Calculated properties

We ran r2SCAN on monoclinic ScZr4Zn [C2/c] and found that its DOS at EF is 1.00 per eV per atom.